NO on acac-precovered Ru(0001) (2.5 acac/nm²), 1.59 nm² cell, acac: acetylacetonate
functional: optB88-vdW//rev-vdW-DF2
remark: the same calculation in rev-vdW-DF2 missed its lab check on clean surfaces; the clean surface's cell may differ in width
change in E$_{ads}$ with respect to the pristine surface (positive = less strongly bound): 0.00 eV

cubic Y$_2$O$_3$ [Ia$\bar{3}$, No. 206], Y-site Sb, ground-state structure at each charge state q
functional: DFT-HSE06
remark: not checked against measurements
relaxation volume in charge state +2 with the Fermi level at the valence band maximum: -8.9 Å^3
ΔV$_{rel}$ (q = +2, E$_F$ = E$_C$): 0.4 Å^3
linear strain dependence of the formation energy under in-plane biaxial tension on (001), defect charge +2, Fermi level pinned at the valence band edge: 84 meV/%
strain derivative of the defect formation energy for uniaxial stress along [110] (tensile strain positive), charge state +2, E$_F$ at the VBM, minimum over defect orientations: 21 meV/%
strain coefficient of the formation energy (tension positive) for uniaxial loading along [110] with free lateral relaxation, most positive over orientations, charge +2, Fermi level at E$_V$: 47 meV/%

Co [P63/mmc], step along [0001] on the (10-10) surface, unreconstructed, terrace ending in a close pair of planes, one layer high, from the vicinal (4-1-30) surface with terraces 8.6 Å wide, lowest-energy edge termination in PBEsol, whose least coordinated atom is Co with 7 neighbours
functional: r2SCAN+rVV10 on rescaled PBEsol geometries
remark: this method missed its lab check
E$_{step}$ per period along the step: 494 meV
step energy per unit length: 123.3 meV/Å

N$_2$ on acac-precovered Ir(111) (3.1 acac/nm²), 1.61 nm² cell, acac: acetylacetonate
functional: rev-vdW-DF2
remark: the layer rearranges into a lower form than its reference; the layer has a lower arrangement that the search missed; the search may have missed a lower arrangement of the layer
shortest N-Ir distance (adsorbate N, surface Ir): 1.88 Å
nitrogen–nitrogen bond length in the adsorbate: 1.13 Å

Mo(CO)6 on Si(100)-(2×1) with each dimer atom capped by a single F, coverage 0.85 per nm², intact
functional: r2SCAN+rVV10
slab deformation energy: 0.01 eV
adsorbate contribution to the deformation energy: 0.04 eV
interaction energy between the distorted adsorbate and distorted surface: -0.68 eV
non-local dispersion part of the adsorption energy: -0.42 eV

amorphous In-Ga-Zn oxide (In:Ga:Zn = 1:3:6), O atom (bonded to 1 Ga and 3 Zn; 2.56 Å from the defect) at an O vacancy holding one H (charge -1; as H on metal; the missing O was bonded to 4 Zn; nearest metals Zn at 1.6 Å, Zn at 1.8 Å, Zn at 1.8 Å, Zn at 2.3 Å and Zn at 3.1 Å)
functional: LAK on r2SCAN geometries
remark: such values missed their lab check; a learned potential made the glass; metals trap two of the electrons, and in HSE06 such forms are almost never as stable as charge +1
electric quadrupole coupling constant C_Q of the O-17 nucleus: -3.31 MHz

gaseous SiBr(OMe), name: bromo(methoxo)silicon
functional: binary-encounter-Bethe (BEB) theory on G0W0 levels//ωB97X-D3(BJ)
remark: this method missed its lab check
maximum total ionisation cross section by electron impact: 12.3 Å²

a free-standing (001) film of 6 cation layers cut from polar orthorhombic (Pca21) Hf0.5Zr0.5O2, polar axis c, Hf and Zr in alternate planes, 1×2 cell, with 2 × (OH⁻ added on the positive face and H⁺ added on the negative face), doped with 1 Ce for Hf per 53 Å² cell, dopants in the middle layers
functional: one-shot HSE06 on r2SCAN+rVV10 orbitals and geometries
remark: not checked against measurements; sensitive to the arrangement of H; the k-mesh can miss a band edge
ionisation energy of the positively polarised face: 7.59 eV
ionization energy of the negative polar surface: 6.49 eV
E$_{vac}$ − E$_{CBM}$ at the positive polar face: 2.64 eV
electron affinity E$_{vac}$ − E$_C$ on the side with negative bound polarization charge: 1.54 eV
calculated band gap (counting any surface states): 4.95 eV

the reaction Si2Cl6* → SiCl2SiCl3* + Cl* on Si-terminated Mo3Si(110) precovered with 3.0 PF3 per nm², 1.35 nm² cell
functional: RPBE//rev-vdW-DF2
remark: the layer rearranges into a higher form than its reference, and a lower one may exist; the reactant is unbound in this method, so this means little
activation energy (E$_a$) relative to the adsorbed reactant state: 1.72 eV

m-ZrO$_2$, complex of an interstitial F atom and Zr-site Hf, charge -1, atom: O with 2 Zr at 2.07 Å, 1 Hf at 2.13 Å and 1 F at 2.45 Å, 2.1 Å from the defect
functional: DFT-r2SCAN
ground-state q$_{Bader}$(O): -1.28 e
Bader charge difference Δq of O (defective minus pristine crystal): 0.02 e

cubic Sc$_2$O$_3$, Sc-site Pt, Wyckoff position 24d, coordinated by 6 O at an average distance of 2.12 Å
functional: DD-RSH-CAM
remark: the carriers may be the host's own; a charge may not be stable; a further charge may be stable
q$_{max}$ (stable charge states): 3 e

bare (110) face of GaAs, Ta atom (bonded to 5 Cl, and to As of the surface) of intact adsorbed TaCl5, areal coverage of 0.74 per square nanometer
functional: r2SCAN ΔSCF on r2SCAN+rVV10 geometries
remark: its lab check passed, but had no case like this; its calibration, in a metal, may not carry over; less sure, as electrons probably drifted into a level that the hole pulls down; less sure for a transition metal in a compound
Ta 4f7/2 BE (vs. E$_{vac}$ of the adsorbate-free surface, one-point calibration to experiment): 31.13 eV

gas-phase oxidative addition MoHCp(CO)2 + Si2H6 → MoH(SiH3)2Cp(CO)2
functional: PW6B95-D3(BJ)//ωB97X-D3(BJ)
remark: the same calculation in ωB97M-V missed its lab check on transition metals' reaction enthalpies
reaction enthalpy ΔH$_r$ (298 K): -165.7 kJ/mol

m-HfO$_2$(001) between two TaN(001) contacts, O atom (bonded to 2 Hf at 1.89 to 2.12 Å and 1 Ta at 2.22 Å; 3.1 Å from the defect's centre; 2.0 Å into the monoclinic HfO2(001) from the electrode's outer plane) at Cl on O's site (2.2 Å into the monoclinic HfO2(001) from the electrode's outer plane) in a stack
functional: r2SCAN ΔSCF
remark: atoms' shifts narrowly missed their lab check; one small model of the interface; the stack has a lower, rebuilt form
O 1s CLS vs. the same atom with the defect absent: 0.54 eV

pristine Mo(110), band of the bend of CH bonded to two C and three Mo (mixed with the bend of CH bonded to two C, Mo and Pt; the 3rd highest in wavenumber of 4 such; 2 modes per cell) at the reacting site after the step Pt(MeCp)Me3 → Pt(MeCp)Me2* + Me*, 1.1 nm² supercell
functional: r2SCAN+rVV10
remark: such values missed their lab check in r2SCAN+rVV10; other bonds also changed, which the equation doesn't show; the product may have lower forms
intensity-weighted band center in the harmonic approximation: 985 1/cm

rutile TiO$_2$ [P4$_2$/mnm, No. 136], Ti-site Ru, charge +2, spin 1, about C2 symmetry, nucleus: Ti with 6 O at 1.83 to 2.12 Å, 3.04 Å from the atom with the most spin, mean of 2 alike
functional: r2SCAN on HSE06 geometries
remark: not checked against measurements
⁴⁷Ti quadrupolar coupling constant: -15.8 MHz